Computed values

* Ag2MnF6 in C2/m: r2SCAN+U shortest Mn–F distance 1.82 Å, shortest Ag–F distance 2.39 Å
* Na4ZnP2 in R-3m: r2SCAN+rVV10 mean atoms-in-molecules (AIM) basin volume for Na 11.0 Å3, mean atoms-in-molecules (AIM) basin volume for Zn 29.6 Å3, mean atoms-in-molecules (AIM) basin volume for P 48.9 Å3
* Mg2Pd3In2 in R-3m: r2SCAN density of states at the Fermi level 0.31 per eV per atom
* Zr6Ir7Ga16 in Fm-3m: r2SCAN ρ 10.6 g/cc
* CdSnSCl2 in Cmcm: r2SCAN+rVV10 electron m* (∥ a) 0.41 m₀, effective mass of electrons along the crystallographic c axis 0.84 m₀, electron effective mass along the b axis 2.7 m₀
* LaTa2Fe9 in R-3m: r2SCAN 11 component of the elastic stiffness tensor in Voigt notation 258 GPa, 12 component of the elastic stiffness tensor in Voigt notation 100 GPa, 13 component of the elastic stiffness tensor in Voigt notation 86.8 GPa, 33 component of the elastic stiffness tensor in Voigt notation 273 GPa, 44 component of the elastic stiffness tensor in Voigt notation 80.6 GPa, 14 component of the elastic stiffness tensor in Voigt notation 9.8 GPa
* Sr2Au4Ge3Si in P-4m2: r2SCAN color coordinate L* 76, a* 4, b* 4, chroma C* 6
* Ba2Ni3CuSi2 in P3m1: r2SCAN optical reflectivity R at 450 nm 41 %, optical reflectivity R at 550 nm 51 %, optical reflectivity R at 633 nm 52 %, optical reflectivity R at 650 nm 52 %
* KNaCoBr4 in P21/m: HSE06 size of the largest magnetic moment inside any cobalt atomic sphere 2.60 μ_B
* CuPtCl5 in C2/c: r2SCAN+U+rVV10 formation enthalpy -0.58 eV/atom
* NbPdS2 in P6_3/mmc: r2SCAN σ_abs/V for a small spherical nanoparticle in water at λ = 400–700 nm 13 μm²/μm³, σ_abs/V for a small spherical nanoparticle in water at λ = 700–1350 nm 7.7 μm²/μm³
* La2BiAs3 in Imm2: r2SCAN+rVV10 magnitude of the Bi quadrupole coupling constant 270 MHz, highest Bi NQR frequency 44.6 MHz
* Sc2Ni2Zn in Immm: r2SCAN V_zz(Sc) 1.49 ×10²¹ V/m², asymmetry parameter of the electric field gradient at Sc 0.84, magnitude of the Sc quadrupole coupling constant 7.93 MHz, highest Sc NQR frequency 1.57 MHz, V_zz(Ni) 5.76 ×10²¹ V/m², asymmetry parameter of the electric field gradient at Ni 0.14
* Y2Ni3RuAs4 in P-4m2: r2SCAN orbital-resolved DOS at E_F for Y 4d (eV⁻¹ per Y atom) 0.25, orbital-resolved DOS at E_F for Ni 3d (eV⁻¹ per Ni atom) 0.20, orbital-resolved DOS at E_F for Ru 4d (eV⁻¹ per Ru atom) 0.56, orbital-resolved DOS at E_F for As 4s (eV⁻¹ per As atom) 0.018, orbital-resolved DOS at E_F for As 4p (eV⁻¹ per As atom) 0.13
* K3CeDy3Se8 in R-3m: HSE06 (remark: 4f levels left out) calculated band-gap energy 1.97 eV
* Ni2PdSn in Fm-3m: r2SCAN Sn 5p PDOS per atom integrated over occupied states 3.0, occupied Sn 5p band centre relative to E_F -4.23 eV
* Y6GaAs2Se3 in C2/m: r2SCAN shortest Y–Ga distance 2.84 Å, shortest Y–As distance 2.85 Å, shortest Y–Se distance 2.94 Å
* Y2(CN2)3 in C2/m: r2SCAN V_zz(Y) -1.98 ×10²¹ V/m², asymmetry parameter of the electric field gradient at Y 0.05
* CaCuScTe3 in Pnma: r2SCAN+rVV10 mean atoms-in-molecules (AIM) basin volume for Ca 14.8 Å3, mean atoms-in-molecules (AIM) basin volume for Cu 15.0 Å3, mean atoms-in-molecules (AIM) basin volume for Sc 11.6 Å3, mean atoms-in-molecules (AIM) basin volume for Te 39.6 Å3
* CaRuGa5 in P4/mmm: r2SCAN shortest Ru–Ga distance 2.54 Å, shortest Ga–Ga distance 2.65 Å, shortest Ca–Ga distance 3.00 Å
* Mg3Ni2Ga3 in Cmcm: r2SCAN Ni 3d PDOS per atom integrated over occupied states 9.0, occupied Ni 3d band centre relative to E_F -1.93 eV, Ga 4s PDOS per atom integrated over occupied states 1.5, occupied Ga 4s band centre relative to E_F -6.55 eV, Ga 4p PDOS per atom integrated over occupied states 2.9, occupied Ga 4p band centre relative to E_F -2.96 eV
* Zr2BSe in R-3m: r2SCAN bulk modulus B 134 GPa
* Ir2TaAl in P4/mmm: r2SCAN density of states at the Fermi level 0.38 per eV per atom
* IrPd2Ga8 in C2/m: r2SCAN spectral extent of optical hyperbolicity 0.00 eV, absorptive part ε_2 of the interband dielectric function averaged from 800 to 2500 nm 45
* Co3Ni2Ir6 in P-1: r2SCAN formation enthalpy 0.04 eV/atom
* Rb2NaInI4 in P2/m: HSE06 calculated band-gap energy 3.39 eV
* NiPt2S4 in Fd-3m: r2SCAN calculated E_g (direct) 0.68 eV, calculated band-gap energy (incl. SOC) 0.21 eV
* Li6HgSn in R-3m: r2SCAN V_zz(Sn) 6.37 ×10²¹ V/m², asymmetry parameter of the electric field gradient at Sn 0.00
* MgRuPtGa in Pmmm: r2SCAN real part ε_1 of the complex permittivity for 633 nm light 4.1, imaginary relative permittivity (2nk) at 633 nm 20
* PdCu4Al5 in P4/mmm: r2SCAN avg. Bader charge (Pd) -1.97 e, avg. Bader charge (Cu) -1.39 e, avg. Bader charge (Al) 1.51 e
* Sr7Ge6 in Pnma: r2SCAN 11 component of the elastic stiffness tensor in Voigt notation 58.3 GPa, 12 component of the elastic stiffness tensor in Voigt notation 18.7 GPa, 13 component of the elastic stiffness tensor in Voigt notation 25.3 GPa, 22 component of the elastic stiffness tensor in Voigt notation 68.5 GPa, 23 component of the elastic stiffness tensor in Voigt notation 25.1 GPa, 33 component of the elastic stiffness tensor in Voigt notation 68.3 GPa
* V6CrRu in Pm-3: r2SCAN magnitude of the Cr quadrupole coupling constant 0.527 MHz, highest Cr NQR frequency 0.265 MHz, V_zz(Ru) 0.60 ×10²¹ V/m², asymmetry parameter of the electric field gradient at Ru 0.49, magnitude of the Ru quadrupole coupling constant 6.68 MHz, highest Ru NQR frequency 1.92 MHz